Simulation summary

BaSnF6 (Fm-3m), (001) surface, 13.6 Å film
functional: LAK
E_vac − E_VBM: 9.21 eV

tetragonal CrGeO4 (1 1 0) surface (I4_1md, No. 109), 8.8 Å thin film
functional: N12
vacuum work function: 6.67 eV

monoclinic ZrAsS (C2/m, No. 12)
functional: HSE06
density of states within about 0.4 eV of the Fermi energy: 0.136 states/eV per atom

trigonal PdPt2Te6 (10-10) surface (P-31m, No. 162), 12.1 Å thin film
functional: r2SCAN
vacuum work function: 4.91 eV

hexagonal AuNbSe2 (P6_3/mmc, No. 194)
functional: HSE06
remark: doubtful: it includes the strain energy of another functional's geometry
formation enthalpy: -0.73 eV atom⁻¹

C14 Laves phase Os2Gd (10-10) surface, 13.7 Å thin film
functional: r2SCAN
E_surf: 2.08 J/m^2

Ti5MoCu2 (I4/mmm)
functional: PET-MAD-S 1.6 (machine-learned potential)
formation enthalpy: -0.08 eV atom⁻¹

hexagonal AgPt3 (P-6m2, No. 187), N_i× center, Pt-rich limit, 36-atom supercell
functional: PET-MAD-S 1.6 (machine-learned potential)
E_form: 2.60 eV